Calculated properties

With ωB97M-V/SMD//B3LYP-D4, we obtain for the second transition state in the aqueous cleavage of the Si-N bond of Si(OH)F2-NHSiH3 (a cluster model of silicon nitride) by F⁻ with NH4⁺ (3 further explicit waters, etchant at 1 mol/L, its parts already together, associative path; at this point: 2 H transfers) a Wiberg bond order (WBO) of the silicon–nitrogen bond to the leaving group of 0.60, an IAO partial charge of the central Si of 1.99 e and an IAO-derived partial atomic charge on the N being displaced of -1.06 e.
Calculations on the second reaction intermediate for cleavage of the Si–N bond in Si(NHSiH$_{3}$)$_{2}$(NH$_{2}$)-NH$_{2}$ (silicon nitride cluster model) by H$_{2}$PO$_{4}$⁻ in aqueous solution (3 further explicit waters, etchant at 1 mol/L, associative path; at this point: adduct) with ωB97M-V/SMD//B3LYP-D4 yield a Wiberg bond order (WBO) of the silicon–nitrogen bond to the leaving group of 0.39, an IAO partial charge of the central Si of 1.71 e, an IAO-derived partial atomic charge on the N being displaced of -0.77 e and a WBI(Si–O, new bond) of 0.50.
With ωB97M-V/SMD//B3LYP-D4, we obtain for the third transition state in the aqueous cleavage of the Si-N bond of SiF2-NH in the ring SiF2NH(SiH2NH) (a cluster model of silicon nitride) by HF2⁻ (3 further explicit waters, etchant at 1 mol/L, associative path; at this point: Si-N breaks) a Wiberg bond order (WBO) of the silicon–nitrogen bond to the leaving group of 0.17, an IAO partial charge of the central Si of 2.01 e and an IAO-derived partial atomic charge on the N being displaced of -1.02 e.
With ωB97M-V/SMD//B3LYP-D4, we obtain for the second intermediate in the aqueous cleavage of the Si-N bond of Si(NH2)F2-N(SiH3)2 (a cluster model of silicon nitride) by HF2⁻ with NH4⁺ (3 further explicit waters, etchant at 1 mol/L, its parts already together, associative path; at this point: adduct) a Wiberg bond order (WBO) of the silicon–nitrogen bond to the leaving group of 0.79, an IAO partial charge of the central Si of 1.94 e and an IAO-derived partial atomic charge on the N being displaced of -1.32 e.
With ωB97M-V/SMD//B3LYP-D4, we obtain for the second intermediate in the aqueous cleavage of the Si-N bond of Si(NHSiH3)F2-NHSiH3 (a cluster model of silicon nitride) by H3PO4 with H3O⁺ (3 further explicit waters, etchant at 1 mol/L, its parts already together, associative path; at this point: adduct) a Wiberg bond order (WBO) of the silicon–nitrogen bond to the leaving group of 0.44, an IAO partial charge of the central Si of 1.90 e, an IAO-derived partial atomic charge on the N being displaced of -0.94 e and a WBI(Si–O, new bond) of 0.59.
With ωB97M-V/SMD//B3LYP-D4, we obtain for TS3 (Si–N bond cleavage, Si nitride model cluster SiF$_{3}$-NHSiH$_{3}$, aqueous HF$_{2}$⁻ etchant) (4 further explicit waters, etchant at 1 mol/L, associative path; at this point: Si-O forms) a Wiberg bond order (WBO) of the silicon–nitrogen bond to the leaving group of 0.50, an IAO partial charge of the central Si of 2.04 e, an IAO-derived partial atomic charge on the N being displaced of -0.97 e and a Wiberg index of the developing Si···O bond of 0.04.
Calculations on the 1st TS for Si-N cleavage with H$_{2}$PO$_{4}$⁻(aq) as the etching species and the Si(CH$_{2}$SiH$_{3}$)(OH)$_{2}$-NHSiH$_{3}$ cluster standing in for SiCN (3 further explicit waters, etchant at 1 mol/L, associative path; at this point: Si-O forms) with ωB97M-V/SMD//B3LYP-D4 yield a Wiberg bond order (WBO) of the silicon–nitrogen bond to the leaving group of 0.54, an IAO partial charge of the central Si of 1.79 e, an IAO-derived partial atomic charge on the N being displaced of -0.94 e and a Wiberg index of the developing Si···O bond of 0.07.
Calculations on the first intermediate in the aqueous cleavage of the Si-N bond of Si(OSiH3)(NH2)2-NHSiH3 (a cluster model of silicon oxynitride) by H2F3⁻ (3 further explicit waters, etchant at 1 mol/L, associative path; at this point: adduct) with ωB97M-V/SMD//B3LYP-D4 yield a Wiberg bond order (WBO) of the silicon–nitrogen bond to the leaving group of 0.76, an IAO partial charge of the central Si of 1.80 e, an IAO-derived partial atomic charge on the N being displaced of -1.18 e and a WBI(Si–F, new bond) of 0.46.
With ωB97M-V/SMD//B3LYP-D4, we obtain for the third transition state in the aqueous cleavage of the Si-N bond of Si(CH3)(NH2)2-NHSiH3 (a cluster model of SiCN) by F⁻ with NH4⁺ (3 further explicit waters, etchant at 1 mol/L, its parts already together, associative path; at this point: H transfer) a Wiberg bond order (WBO) of the silicon–nitrogen bond to the leaving group of 0.48, an IAO partial charge of the central Si of 1.67 e and an IAO-derived partial atomic charge on the N being displaced of -1.07 e.
With ωB97M-V/SMD//B3LYP-D4, we obtain for the fourth transition state in the aqueous cleavage of the Si-N bond of Si(OSiH3)(NH2)2-NHSiH3 (a cluster model of silicon oxynitride) by water (helped by NH3) (3 further explicit waters, etchant at 1 mol/L, associative path; at this point: H transfer) a Wiberg bond order (WBO) of the silicon–nitrogen bond to the leaving group of 0.51, an IAO partial charge of the central Si of 1.77 e and an IAO-derived partial atomic charge on the N being displaced of -1.03 e.
With ωB97M-V/SMD//B3LYP-D4, we obtain for the sixth intermediate in the aqueous cleavage of the Si-N bond of Si(OSiH3)2(NH2)-NHSiH3 (a cluster model of silicon oxynitride) by HF with H3PO4 (3 further explicit waters, etchant at 1 mol/L, its parts already together, associative path; at this point: adduct) a Wiberg bond order (WBO) of the silicon–nitrogen bond to the leaving group of 0.45, an IAO partial charge of the central Si of 1.82 e, an IAO-derived partial atomic charge on the N being displaced of -0.92 e and a WBI(Si–F, new bond) of 0.50.
With ωB97M-V/SMD//B3LYP-D4, we obtain for the second intermediate in the aqueous cleavage of the Si-N bond of SiF$_{3}$-NHCH$_{3}$ (a cluster model of SiCN) by F⁻ (3 further explicit waters, etchant at 1 mol/L, associative path; at this point: adduct) a Wiberg bond order (WBO) of the silicon–nitrogen bond to the leaving group of 0.60, an IAO partial charge of the central Si of 1.94 e, an IAO-derived partial atomic charge on the N being displaced of -0.82 e and a WBI(Si–O, new bond) of 0.35.
With ωB97M-V/SMD//B3LYP-D4, we obtain for the SiF$_{3}$-NHSi(NH$_{2}$)$_{3}$ cluster model of silicon nitride at the second transition state of H$_{3}$PO$_{4}$-mediated Si–N bond hydrolysis in water (3 further explicit waters, etchant at 1 mol/L, associative path; at this point: H transfer) a Wiberg bond order (WBO) of the silicon–nitrogen bond to the leaving group of 0.73, an IAO partial charge of the central Si of 1.98 e and an IAO-derived partial atomic charge on the N being displaced of -1.20 e.
Calculations on the fifth intermediate in the aqueous cleavage of the Si-N bond of Si(NH2)2(OH)-N(SiH3)2 (a cluster model of silicon nitride) by HF with HCl (3 further explicit waters, etchant at 1 mol/L, its parts already together, associative path; at this point: adduct) with ωB97M-V/SMD//B3LYP-D4 yield a Wiberg bond order (WBO) of the silicon–nitrogen bond to the leaving group of 0.43, an IAO partial charge of the central Si of 1.80 e, an IAO-derived partial atomic charge on the N being displaced of -1.09 e and a WBI(Si–F, new bond) of 0.49.
Calculations on the first intermediate in the aqueous cleavage of the Si-N bond of Si(OSiH3)2(NH2)-NHSiH3 (a cluster model of silicon oxynitride) by two HF (3 further explicit waters, etchant at 1 mol/L, its parts already together, associative path; at this point: adduct) with ωB97M-V/SMD//B3LYP-D4 yield a Wiberg bond order (WBO) of the silicon–nitrogen bond to the leaving group of 0.75, an IAO partial charge of the central Si of 1.84 e, an IAO-derived partial atomic charge on the N being displaced of -1.17 e and a WBI(Si–F, new bond) of 0.47.
Calculations on the first transition state in the aqueous cleavage of the Si-N bond of Si(OH)2F-NHSiH3 (a cluster model of silicon nitride) by F⁻ with NH4⁺ (3 further explicit waters, etchant at 1 mol/L, its parts already together, associative path; at this point: Si-F forms) with ωB97M-V/SMD//B3LYP-D4 yield a Wiberg bond order (WBO) of the silicon–nitrogen bond to the leaving group of 0.78, an IAO partial charge of the central Si of 1.93 e, an IAO-derived partial atomic charge on the N being displaced of -1.20 e and a Wiberg index of the developing Si···F bond of 0.13.
Calculations on the first intermediate in the wet F⁻ etch of silicon nitride, cleaving the Si-N bond of the cluster model SiF3-NHSi(OH)3 in aqueous solution (3 further explicit waters, etchant at 1 mol/L, associative path; at this point: adduct) with ωB97M-V/SMD//B3LYP-D4 yield a Wiberg bond order (WBO) of the silicon–nitrogen bond to the leaving group of 0.77, an IAO partial charge of the central Si of 2.00 e and an IAO-derived partial atomic charge on the N being displaced of -1.23 e.
Calculations on the fourth transition state in the aqueous cleavage of the Si-N bond of Si(NH2)2F-N(SiH3)2 (a cluster model of silicon nitride) by HO2⁻ (keeping its O-O bond) (3 further explicit waters, etchant at 1 mol/L, associative path; at this point: H transfer) with ωB97M-V/SMD//B3LYP-D4 yield a Wiberg bond order (WBO) of the silicon–nitrogen bond to the leaving group of 0.59, an IAO partial charge of the central Si of 1.76 e and an IAO-derived partial atomic charge on the N being displaced of -1.31 e.
With ωB97M-V/SMD//B3LYP-D4, we obtain for TS3 (aq.) of F⁻ etching of the Si-N bond in cluster SiF$_{3}$-N(SiH$_{3}$)$_{2}$ modelling Si3N4 (6 further explicit waters, etchant at 1 mol/L, associative path; at this point: 2 H transfers) a Wiberg bond order (WBO) of the silicon–nitrogen bond to the leaving group of 0.48, an IAO partial charge of the central Si of 1.94 e and an IAO-derived partial atomic charge on the N being displaced of -1.20 e.
With ωB97M-V/SMD//B3LYP-D4, we obtain for the third intermediate in the aqueous cleavage of the Si-N bond of SiF2-NH in the ring SiF2NH(SiH2NH)3 (a cluster model of silicon nitride) by water (3 further explicit waters, in pure water, associative path; at this point: adduct) a Wiberg bond order (WBO) of the silicon–nitrogen bond to the leaving group of 0.53, an IAO partial charge of the central Si of 1.89 e, an IAO-derived partial atomic charge on the N being displaced of -0.97 e and a WBI(Si–O, new bond) of 0.75.
Calculations on the fifth transition state in the aqueous cleavage of the Si-N bond of SiF3-NHSiF3 (a cluster model of silicon nitride) by HF2⁻ (3 further explicit waters, etchant at 1 mol/L, associative path; at this point: H transfer) with ωB97M-V/SMD//B3LYP-D4 yield a Wiberg bond order (WBO) of the silicon–nitrogen bond to the leaving group of 0.36, an IAO partial charge of the central Si of 1.99 e and an IAO-derived partial atomic charge on the N being displaced of -1.00 e.
Calculations on the second transition state for cleavage of the Si-N bond in the silicon nitride cluster model SiH(OH)$_{2}$-NHSiH$_{3}$ by aqueous H$_{2}$F$_{3}$⁻ (3 further explicit waters, etchant at 1 mol/L, associative path; at this point: Si-N breaks) with ωB97M-V/SMD//B3LYP-D4 yield a Wiberg bond order (WBO) of the silicon–nitrogen bond to the leaving group of 0.23, an IAO partial charge of the central Si of 1.66 e and an IAO-derived partial atomic charge on the N being displaced of -0.98 e.
Calculations on the sixth transition state in the aqueous cleavage of the Si-N bond of SiF2-NH in the ring SiF2NH(SiH2NH) (a cluster model of silicon nitride) by water (helped by H3PO4) (3 further explicit waters, etchant at 1 mol/L, associative path; at this point: Si-N breaks) with ωB97M-V/SMD//B3LYP-D4 yield a Wiberg bond order (WBO) of the silicon–nitrogen bond to the leaving group of 0.20, an IAO partial charge of the central Si of 1.95 e and an IAO-derived partial atomic charge on the N being displaced of -1.00 e.
With ωB97M-V/SMD//B3LYP-D4, we obtain for TS3 (Si–N bond cleavage, Si nitride model cluster Si(NH$_{2}$)$_{2}$(OH)-NHSiH$_{3}$, aqueous HF$_{2}$⁻ etchant) (no further explicit waters, etchant at 1 mol/L, associative path; at this point: Si-N breaks) a Wiberg bond order (WBO) of the silicon–nitrogen bond to the leaving group of 0.21, an IAO partial charge of the central Si of 1.83 e and an IAO-derived partial atomic charge on the N being displaced of -1.00 e.